When Al$_2$Ga$_3$P$_4$As [Cm, monoclinic] is calculated with r2SCAN, the cell length a is 6.737 Å, the b-axis lattice constant is 3.891 Å, the length of lattice vector c is 16.04 Å, the mass density is 3.686 g/cm³, the mean NN distance is 2.370 Å and the average distance from Ga to its 4 nearest neighbors is 2.379 Å.